Simulation summary

Within HSE06 on r2SCAN geometries, an O atom (bonded to 1 In, 1 Ga and 1 Zn; 2.85 Å from the defect) at an O vacancy holding one H (charge -1; as H on metal; the missing O was bonded to 2 In and 2 Zn; nearest metals Zn at 1.9 Å, In at 2.0 Å, In at 2.5 Å, Zn at 2.8 Å and In at 3.5 Å) in amorphous InGaZnO4 (cooled at 270 K/ps) (remark: such values missed their lab check; a learned potential made the glass; metals trap two of the electrons, and in HSE06 such forms are almost never as stable as charge +1; includes a lasting rearrangement of the glass) is found to have a ¹⁷O NMR quadrupolar coupling parameter C_Q of 5.94 MHz.